Computed values

[r2SCAN with HSE06 band edges] Al7 B1 N8 (Cm, no. 8), Mn at the Al position, alloy with ordered site occupancy, 4b crystallographic site with 4 adjacent nitrogen atoms, 1.90 Å away on average (remark: a charge may not be stable; the carriers may be the host's own; this method missed its lab check): lowest stable charge = -2 e
[HSE06] C1 N4 Si2 (Aea2, no. 41), Co in an interstitial position (remark: a lower state may be missing; the carriers may be the host's own; a charge may not be stable; this method missed its lab check): lowest stable charge = -3 e